r²SCAN gives rutile-type zirconium(IV) oxide (space group P42/mnm, #136) a density of 5.30 g/cm³, an energy above competing phases of 62 meV/atom and a cohesive energy of 7.47 eV/atom. Measurements on ZrO2 (phase not stated) find a density of 6.1 g/cm³ (ceramic, hot isostatically pressed) and a cohesive energy of 7.7 eV per atom (heat of atomization, solid oxide).
r²SCAN gives BiSnSb2 (space group R3m, #160) a density of 7.41 g/cm³, an energy above competing phases of 44 meV/atom, a cohesive energy of 2.63 eV/atom and a states at Fermi level of 0.44 per eV per atom.